Computed values

When CH3 adsorbed on Al-terminated RuAl(100) precovered with 2.5 (EtCp) per nm² (surface cell area 1.61 nm²) is calculated with rev-vdW-DF2 (remark: this method missed its lab check on clean surfaces; the layer rearranges into a higher form than its reference, and a lower one may exist; the search may have missed a lower arrangement of the layer; the clean surface's cell may differ in width), the ΔΔE_ads vs. clean surface (positive = weaker binding) is 0.33 eV.